When the gas-phase reaction MoOF3 → MoF3 + O is calculated with a collision-limit estimate on r2SCAN-D4//PBE0-D3(BJ) (remark: not checked against measurements), the log10 of an upper bound on the high-pressure rate constant in s⁻¹ (200 °C) is -50.6, the log10 of an upper bound on the high-pressure rate constant in s⁻¹ (300 °C) is -38.9 and the log10 of an upper bound on the high-pressure rate constant in s⁻¹ (400 °C) is -30.6. When the gas-phase reaction ZnMe(StBu) → ZnMe + StBu is calculated with a collision-limit estimate on PBE0-D3(BJ) (remark: not checked against measurements), the log10 of an upper bound on the high-pressure rate constant in s⁻¹ (200 °C) is -18.5, the log10 of an upper bound on the high-pressure rate constant in s⁻¹ (300 °C) is -12.1 and the log10 of an upper bound on the high-pressure rate constant in s⁻¹ (400 °C) is -7.6. We ran a collision-limit estimate on ωB97M(2)//PBE0-D3(BJ) on the gas-phase reaction BHMe2 → BHMe + Me (remark: not checked against measurements) and found that its log10 of an upper bound on the high-pressure rate constant in s⁻¹ (200 °C) is -30.5, its log10 of an upper bound on the high-pressure rate constant in s⁻¹ (300 °C) is -22.0 and its log10 of an upper bound on the high-pressure rate constant in s⁻¹ (400 °C) is -16.0. We ran a collision-limit estimate on r2SCAN-D4//PBE0-D3(BJ) on the gas-phase reaction Cr(dmamp)3 → Cr(dmamp)2 + dmamp (dmamp: 1-dimethylamino-2-methyl-2-propoxo) (remark: not checked against measurements) and found that its log10 of an upper bound on the high-pressure rate constant in s⁻¹ (200 °C) is -7.4, its log10 of an upper bound on the high-pressure rate constant in s⁻¹ (300 °C) is -2.2 and its log10 of an upper bound on the high-pressure rate constant in s⁻¹ (400 °C) is 1.5. When the gas-phase reaction SnMe3(OPh) → SnMe3 + OPh is calculated with a collision-limit estimate on PBE0-D3(BJ) (remark: not checked against measurements), the log10 of an upper bound on the high-pressure rate constant in s⁻¹ (200 °C) is -11.8, the log10 of an upper bound on the high-pressure rate constant in s⁻¹ (300 °C) is -6.4 and the log10 of an upper bound on the high-pressure rate constant in s⁻¹ (400 °C) is -2.7. We ran a collision-limit estimate on ωB97M(2)//PBE0-D3(BJ) on the gas-phase reaction WCl5(NHMe2) → WCl5 + HNMe2 (remark: not checked against measurements; spin-orbit coupling is treated only roughly) and found that its log10 of an upper bound on the high-pressure rate constant in s⁻¹ (200 °C) is 3.7, its log10 of an upper bound on the high-pressure rate constant in s⁻¹ (300 °C) is 6.3 and its log10 of an upper bound on the high-pressure rate constant in s⁻¹ (400 °C) is 8.0. When the gas-phase reaction [Be(OtBu)2]2 → 2 Be(OtBu)2 is calculated with a collision-limit estimate on ωB97M-V//PBE0-D3(BJ) (remark: not checked against measurements), the log10 of an upper bound on the high-pressure rate constant in s⁻¹ (200 °C) is -3.2, the log10 of an upper bound on the high-pressure rate constant in s⁻¹ (300 °C) is 1.2 and the log10 of an upper bound on the high-pressure rate constant in s⁻¹ (400 °C) is 4.3. When the gas-phase reaction Zn(allyl)Me → ZnMe + allyl is calculated with a collision-limit estimate on ωB97M(2)//PBE0-D3(BJ) (remark: not checked against measurements), the log10 of an upper bound on the high-pressure rate constant in s⁻¹ (200 °C) is -9.9, the log10 of an upper bound on the high-pressure rate constant in s⁻¹ (300 °C) is -5.1 and the log10 of an upper bound on the high-pressure rate constant in s⁻¹ (400 °C) is -1.8. We ran a collision-limit estimate on ωB97M-V//PBE0-D3(BJ) on the gas-phase reaction VBr2 → VBr + Br (remark: not checked against measurements; unsure, as CCSD(T) disagrees) and found that its log10 of an upper bound on the high-pressure rate constant in s⁻¹ (200 °C) is -25.6, its log10 of an upper bound on the high-pressure rate constant in s⁻¹ (300 °C) is -18.2 and its log10 of an upper bound on the high-pressure rate constant in s⁻¹ (400 °C) is -13.0. We ran a collision-limit estimate on ωB97M(2)//PBE0-D3(BJ) on the gas-phase reaction [GeCl2]2 → 2 GeCl2 (remark: not checked against measurements) and found that its log10 of an upper bound on the high-pressure rate constant in s⁻¹ (200 °C) is 10.4, its log10 of an upper bound on the high-pressure rate constant in s⁻¹ (300 °C) is 11.8 and its log10 of an upper bound on the high-pressure rate constant in s⁻¹ (400 °C) is 12.7. When the gas-phase reaction Se(OiPr)2 → Se(OiPr) + OiPr is calculated with a collision-limit estimate on CCSD(T)//PBE0-D3(BJ) (remark: not checked against measurements), the log10 of an upper bound on the high-pressure rate constant in s⁻¹ (200 °C) is -7.4, the log10 of an upper bound on the high-pressure rate constant in s⁻¹ (300 °C) is -2.6 and the log10 of an upper bound on the high-pressure rate constant in s⁻¹ (400 °C) is 0.9. When the gas-phase reaction AlCl3(CO) → AlCl3 + CO is calculated with a collision-limit estimate on ωB97M(2)//PBE0-D3(BJ) (remark: not checked against measurements), the log10 of an upper bound on the high-pressure rate constant in s⁻¹ (200 °C) is 11.8 and the log10 of an upper bound on the high-pressure rate constant in s⁻¹ (300 °C) is 12.7.